Computed values

perovskite BaTiO3 with 1 Nd for Ba and 1 Al for Ti in 8 formula units, one quasi-random cell, stress-free, space group R3m by PBEsol (remark: not checked against measurements) => lowest Γ-point optical phonon frequency (40-atom cell, no LO-TO splitting) 63 cm⁻¹, Gamma-point frequency of the top optical branch (40-atom cell, nonanalytic term omitted) 782 cm⁻¹
the reaction Ru(CH2CHCHCH2)(PhEt)* → Ru(cyclo[C(CH2CH2)CHCHCHCHCH])(CH2CHCHCH2)* + H* on Ru(10-15) precovered with 1.2 PhEt per nm², 1.69 nm² cell, PhEt: ethylbenzene by RPBE//rev-vdW-DF2 (remark: the barrier may be too high, as the path starts above the reactants' lowest state; it binds differently on the clean surface) => change in apparent activation energy relative to the clean surface, both measured from the gas phase 0.61 eV
amorphous mixed oxide of indium, gallium and zinc in the atomic proportions 5:1:3, H on metal at an O vacancy holding one H (charge +1) by LAK on r²SCAN geometries (remark: such values missed their lab check, which had only other elements; a learned potential made the glass; some sites aren't minima in HSE06; some sites include a lasting rearrangement of the glass) => mean magnitude of the ²H quadrupolar coupling constant C_Q over 18 sites 0.056 MHz, min. absolute ²H QCC (C_Q, 18 sites) 0.034 MHz, max abs(C_Q) for ²H over 18 sites 0.072 MHz, ²H C_Q magnitude std. dev. (1σ, 18 sites) 0.010 MHz, mean absolute value of C_Q(H-2) over the 3 sites bonded to 1 Ga plus 1 Zn 0.064 MHz, average of abs(C_Q) for hydrogen-2 over the 5 sites where it is bound to 2 In 0.061 MHz
amorphous Ga-Zn oxide (Ga:Zn = 1:5), O atom (bonded to 1 Ga and 2 Zn; to 2 Ga and 2 Zn without the defect; 2.33 Å from the defect) at an O vacancy holding one H (charge -1; as H on metal; the missing O was bonded to 1 Ga and 3 Zn; nearest metals Ga at 1.6 Å, Zn at 1.7 Å, Zn at 2.1 Å, Zn at 2.2 Å and Zn at 3.0 Å) by r2SCAN (remark: such values missed their lab check; a learned potential made the glass; it may ionize in a larger cell; metals trap two of the electrons, and in HSE06 such forms are almost never as stable as charge +1) => ¹⁷O quadrupolar coupling constant C_Q 3.10 MHz, EFG asymmetry parameter η 0.86